Computed values

monoclinic P21/c Hf0.5Zr0.5O2 with 6.25% cation-site Sc doping and 1.56% of O sites vacant for charge compensation (epitaxial constraint: polar phase (111), biaxial strain 0%, orientation of lowest energy for this phase, 1 SQS, Hf15Zr15Sc2O63) was studied in LDA (remark: not checked against measurements; the monoclinic phase is strongly distorted), where its relative energy with respect to the ferroelectric Pca2_1 film equals 54.2 meV per formula unit.
Within PBEsol, interstitial O at the metastable form of the coincidence interface of C54 TiSi2(001) with N-terminated TiN(111) (one solute atom per 1.38 nm², matched at 7:19 surface cells, rotated by 4.2°, TiN strained by -3.1% and -3.6%, with a the shortest axis and c the longest) (remark: not checked against measurements; an idealized interface, with no sites tried inside the TiN; the clean interface may be only metastable) is found to have a segregation energy of the most favorable segregation site, with respect to an interstitial site in bulk TiSi2 (negative for binding) of -2.54 eV.
Within RPBE//rev-vdW-DF2, the reaction MoO(acac)2(OH)* + H* → MoO(acac)2* + H2O* on Mo(321) (acac: acetylacetonate) (remark: a lower path, on which other bonds change too, may exist; only an estimate, as no saddle converged) is found to have an Ea relative to separately adsorbed reactants of 2.46 eV.
Within ωB97M-V//r2SCAN+rVV10, Si(OEt)4 adsorbed on Si(100)-(2×1), with one Cl on each dimer atom (non-dissociative adsorption, θ = 0.85 nm⁻²) (remark: not checked against measurements) is found to have an E_ads (negative for stable adsorption) of -0.66 eV.